Calculated properties

HSE06 hybrid DFT gives F on O's site in MgO in Fm-3m a shortest F–Mg separation, defect charge +1 of 2.20 Å and a displacement of F from the lattice site in charge state +1 of 0.01 Å.